DFT results

When AlCuLi₂As₂ in Ibam, orthorhombic is calculated with HSE06 with spin-orbit coupling, the calculated band gap is 1.13 eV.
We ran G0W0 with spin-orbit coupling on BaBi2S4 in Pnma and found that its calculated band gap is 1.41 eV.
When LiSnAsTe in Pmn21 is calculated with DFT-PBEsol, the calculated band gap is 0.21 eV.
When BiBa₂TlS₄ in Cm, monoclinic is calculated with an optimally tuned hybrid with spin-orbit coupling, the calculated band gap is 1.46 eV.